{"formula": "weberite-type Na₂MgCrF₇", "xc": "PBE+U", "formation energy [eV per atom]": -3.30}
{"formula": "ordered LiAlSi₀.₅Ge₁.₅O₆", "sg": "P1, No. 1", "case": "-1.6% uniaxial deformation along [100]", "xc": "PBE", "mean electron effective mass [electron masses]": 0.45}
{"formula": "Mg₂Mn₃AlSe₈", "sg": "R3̄m, No. 166", "case": "biaxial ε∥ = +2%, (112̄0) plane", "xc": "PBE", "net magnetic moment [μB per atom]": 0.86}
{"formula": "Gd₄Rh₄Si₃", "sg": "C2/c, No. 15", "xc": "PBE+U", "volume [Å³ per atom]": 19.4}
{"formula": "chalcopyrite AgGaSe₂", "expt.": "band gap = 1.83 eV (direct)", "xc": "PBE+D3(BJ)", "computed smallest direct gap [eV]": 0.286}
{"formula": "ordered Ga₀.₅Al₀.₅Sb", "sg": "P4̄m2, No. 115", "xc": "PBE", "volume [Å³ per atom]": 30.1}
{"formula": "AuCo₄GaS₈", "sg": "F4̄3m, No. 216", "case": "P = 8 GPa", "xc": "r2SCAN", "computed band gap [eV]": 0.95}
{"formula": "CdGe₂I₆", "sg": "P3̄m1, No. 164", "case": "applied [112̄0]–[11̄00] shear of +1.5%", "xc": "rev-vdW-DF2", "computed band gap [eV]": 1.75}
{"formula": "trigonal Te", "sg": "P3₁21, No. 152", "xc": "PBE+D4", "lowest optical phonon at the zone centre (negative if imaginary) [cm⁻¹]": 80.98}
{"formula": "Sn₂ZnSe₃", "sg": "P3̄m1, No. 164", "xc": "PBE", "density [g/cm³]": 6.000, "mean distance to the nearest neighbour [Å]": 2.881, "lattice constant a [Å]": 4.123, "lattice constant c [Å]": 10.14, "mean distance from the Zn site to its 6 nearest neighbours [Å]": 2.767}
{"formula": "jacobsite (MnFe₂O₄)", "expt.": "density = 4.87 g/cm³ (spinel, X-ray density), a = 8.499 Å (jacobsite, spinel, 298 K, X-ray diffraction)", "xc": "r2SCAN", "density [g/cm³]": 5.069, "mean distance to the nearest neighbour [Å]": 1.985, "lattice constant a [Å]": 8.455, "mean distance from the Fe site to its 6 nearest neighbours [Å]": 2.040}
{"formula": "ordered Rb₀.₅Li₀.₅BiO₃", "sg": "R32, No. 155", "xc": "revTPSS", "remark": "doubtful: it includes the strain energy of another functional's geometry", "formation energy [eV per atom]": -1.06}